Calculated properties

## CoPtCu₂Au₇O₂ (P3m1, trigonal)
r2SCAN+rVV10 results
crystal density: 15.93 g/cm³
E_hull (compound itself excluded from the hull): 40 meV per atom
cohesive energy Ec: 4.32 eV/atom
density of states at the Fermi level: 0.25 per eV per atom